Computed values

Within r2SCAN, SrAl₄O₇ [Pmn2₁, orthorhombic] (remark: signs depend on the cell's orientation) is found to have a bare electronic contribution to r33 of 0.33 pm/V, a bare electronic contribution to r23 of -0.15 pm/V, a bare electronic contribution to r51 of 0.11 pm/V, a bare electronic contribution to r42 of -0.15 pm/V and a bare electronic contribution to r13 of 0.11 pm/V.